Computed values

DFT-r2SCAN run on Ba2CrO4 (space group Pnma) finished: calculated lowest direct bandgap = 1.59 eV
r²SCAN+U run on CsFe2O4 (space group I-4) finished: calculated lowest direct bandgap = 0.60 eV